Simulation summary

## low-density a-InGaZnO4 model with ρ = 5.24 g·cm⁻³, In atom (bonded to 5 O at 2.02 to 2.24 Å), pristine, quenched model 3
r²SCAN results
remark: such values missed their lab check, which had only other elements; a learned potential made the glass
quadrupole coupling C_Q of ¹¹⁵In: -194 MHz
field-gradient asymmetry η: 0.43